According to DFT-r2SCAN, CeBiPuO2 [I4mm] has a μ<sub>0M</sub> of 0.63 T and a spin polarization P at the Fermi energy of 79 %. At the DFT-r2SCAN level, tetragonal CeEuOS<sub>2</sub> [P4/nmm] shows a μ<sub>0M</sub> of 0.75 T and a spin polarization P at the Fermi energy of 100 %. According to DFT-r2SCAN, orthorhombic La<sub>3</sub>AgZn [Cmcm] has a μ<sub>0M</sub> of 0.028 T and a spin polarization P at the Fermi energy of 11 %. According to DFT-r2SCAN, monoclinic Ca<sub>4</sub>RhSb [C2/c] has a μ<sub>0M</sub> of 0.014 T and a spin polarization P at the Fermi energy of -2 %. According to r2SCAN+U, Cs2SrCo3F12 [C2/m] has a μ<sub>0M</sub> of 0.12 T. At the DFT-r2SCAN level, monoclinic Na<sub>3</sub>CeY<sub>2</sub>S<sub>6</sub> [C2/m] shows a μ<sub>0M</sub> of 0.041 T. At the r2SCAN+U level, cubic Cs<sub>2</sub>LiNpBr<sub>6</sub> [Fm-3m] shows a μ<sub>0M</sub> of 0.13 T. According to DFT-r2SCAN, Ni7Ga [P-6m2] has a μ<sub>0M</sub> of 0.55 T and a spin polarization P at the Fermi energy of -73 %.